Calculated properties

| Formula | Case | Functional | Remark | Result |
|---|---|---|---|---|
| α-cristobalite SiO2(101) with 4.9 single silanols per nm² | band of the C-C stretch of CH bonded to two C and Hf (2 modes per cell) at the reacting site after the step O-H* + HfCp(NMe2)3 → O-Hf(C5H5)(NMe2)2* + HNMe2, 1.6 nm² cell | DFT-PBEsol | not checked against measurements; the product may have lower forms | infrared band strength per cell for out-of-plane polarisation 0.2 km/mol |
| OH-covered monoclinic HfO₂(1̄11) (2.3 terminal OH nm⁻², 2.3 bridging OH nm⁻²) | band of the C-C stretch of CH bonded to two C (mixed with the bend of CH bonded to two C; skeletal bend at CH bonded to two C; the 3rd highest in wavenumber of 3 such; one mode per cell) at the reacting site after the step OH* + aniline → NHPh* + H2O, 1.3 nm² supercell | DFT-PBEsol | not checked against measurements; the product may have lower forms | infrared band strength per cell for out-of-plane polarisation 0.9 km/mol |
| Ge(100)-(2×1), with one OH and one H on each dimer, and every OH on the same side of the row | band of the umbrella of CH3 bonded to N (3 modes per cell) at the reacting site after the step O-H* + Hf(NEtMe)4 → O-Hf(NEtMe)3* + HNEtMe, 1.3 nm² cell | rev-vdW-DF2 | not checked against measurements; the product may have lower forms | infrared band strength per cell for out-of-plane polarisation 0.2 km/mol |
| clean Si(001)-(2×1) surface | band of the bend of GeH bonded to three Si (2 modes per cell) at the reacting site after the step AsH3(g) → AsH2* + H* (at neighbouring atoms of two dimers in one row (bare Ge and bare Ge)), 2.4 nm² supercell | DFT-PBEsol | not checked against measurements; the product may have lower forms; rough, from few k-points | in-plane IR intensity per cell (x + y) 780 km/mol |
| β-Si₃N₄(0001) surface terminated with 6.0 NH₂ and 6.0 NH per nm² | band of the antisymmetric Si-N stretch of N bonded to two C and Si (one mode per cell) at the reacting site after the step N-H* + SiMe2(NMe2)2 → N-SiMe(NMe2)2* + CH4, 1.5 nm² supercell | DFT-PBEsol | not checked against measurements; the product may have lower forms | infrared band strength per cell for out-of-plane polarisation 0.1 km/mol |
| (101̄0) surface of AlN with one NH₂ group bonded to each outermost aluminum and one hydrogen atom to each outermost nitrogen | band of the Al-N stretch of NH2 bonded to Al (mixed with the motion of the slab's own bonds; the lower in wavenumber of 2 such; 2 modes per cell) at the reacting site before the step N-H* + MoO2Cl2 → N-MoO2Cl* + HCl, 0.9 nm² supercell | DFT-PBEsol | not checked against measurements | infrared band strength per cell for out-of-plane polarisation 0.7 km/mol |
| amorphous Al₂O₃ slab bearing 7.2 OH per square nanometer of surface | band of the Si-O stretch of O bonded to Al and Si (mixed with the Al-O stretch of O bonded to Al and Si; one mode per cell) at the reacting site after the step O-H* + SiMe3(NMe2) → O-SiMe3* + HNMe2, 1.1 nm² supercell | r2SCAN+rVV10 | not checked against measurements; one small patch, and a learned potential made the glass; the product may have lower forms | infrared band strength per cell for out-of-plane polarisation 160 km/mol |
| 4H-SiC(0001):OH (1 OH per top Si) | band of the bend of OH bonded to Si (2 modes per cell) at the reacting site after the step O-H* + SiMe3(NMe2) → O-SiMe3* + HNMe2, 1.0 nm² supercell | r2SCAN+rVV10 | not checked against measurements; an idealized termination; the product may have lower forms | infrared band strength per cell for out-of-plane polarisation 38 km/mol |
| fluorinated wurtzite ZnO(10-10), with 11.9 F per nm² | band of the symmetric Zn-F stretch of F bonded to two Zn (mixed with the skeletal bend at Zn bonded to two F and two O; 4 modes per cell), 1.3 nm² cell | rev-vdW-DF2 | not checked against measurements | infrared band strength per cell for out-of-plane polarisation 150 km/mol |
| fluorinated hexagonal La2O3(0001), with 15.0 F per nm² | band of the skeletal bend at La bonded to five F and three O (mixed with the antisymmetric La-F stretch of F bonded to three La; skeletal bend at La bonded to six F and two O; the lower in wavenumber of 2 such; one mode per cell), 1.2 nm² supercell | DFT-PBEsol | not checked against measurements; one of several forms of this termination; rough, from few k-points | in-plane IR intensity per cell (x + y) 3.1 km/mol |
| bare Ru(0001) surface | band of the antisymmetric N-C stretch of CH3 bonded to N (mixed with the skeletal bend at Hf bonded to three N and three Ru; one mode per cell) at the reacting site after the step Hf(NMe2)4 → Hf(NMe2)3* + NMe2*, 1.0 nm² supercell | r2SCAN+rVV10 | not checked against measurements; the product may have lower forms | infrared band strength per cell for out-of-plane polarisation 3.8 km/mol |